r2SCAN ΔSCF on r2SCAN+rVV10 geometries predicts that a surface Co atom (bonded to 9 Co, and to C of the adsorbate; 0.1 Å above the adsorbate-free surface's top heavy atom; one of 5 alike) beside the adsorbed product of the step ZnEt* → Zn* + Et* (earlier: ZnEt2 dissociates at its bond to Et) on adsorbate-free Co(0001) (θ = 1.19 nm⁻²) (remark: its lab check passed, but had no case like this; the product may have lower forms; about the mean of a spin-split line) has a Co 2p3/2 binding energy shift relative to the substrate peak of -0.07 eV, a Co 2p3/2 initial-state shift vs. the substrate line of -0.07 eV and a Co 2p3/2 core-level shift from the substrate line (final-state part only) of 0.00 eV.